## Si3H8 adsorbed on Si-terminated NiSi2(111) precovered with 1.7 PF3 per nm², 1.15 nm² cell
r2SCAN+rVV10//rev-vdW-DF2 results
remark: the same calculation in rev-vdW-DF2 missed its lab check on clean surfaces
adsorption energy (negative values indicate binding): -0.56 eV
coverage-induced change in adsorption energy from the clean surface (positive if weaker): -0.05 eV

## SiMe3(NMe2) adsorbed on hydroxylated monoclinic ZrO2(-111), with 2.3 terminal OH, 2.3 bridging OH and 2.3 H2O per nm², coverage 0.75 per nm², intact
rev-vdW-DF2//r2SCAN+rVV10 results
remark: not checked against measurements
E_ads (negative for stable adsorption): -0.68 eV

## Si2H6 adsorbed on Si-terminated tetragonal WSi2(112) precovered with 6.4 Br per nm², 1.24 nm² cell
r2SCAN+rVV10//rev-vdW-DF2 results
remark: the same calculation in rev-vdW-DF2 missed its lab check on clean surfaces; the surface itself rearranges; the layer has a lower arrangement that the search missed
adsorption energy (negative values indicate binding): -0.35 eV
coverage-induced change in adsorption energy from the clean surface (positive if weaker): 0.03 eV

## Al(C2H5)3 on Al-terminated Al3Ta(110) with a preadsorbed C2H5 density of 5.0 × 10¹⁴ cm⁻², supercell area of 1.4 nm²
RPBE//rev-vdW-DF2 results
remark: the same calculation in rev-vdW-DF2 missed its lab check on clean surfaces; it may split as it lands
adsorption energy (negative values indicate binding): 0.29 eV